GaW2C (P6_3/mmc); MS1; DOS within ~0.2 eV of E_F: 0.515 states/eV per atom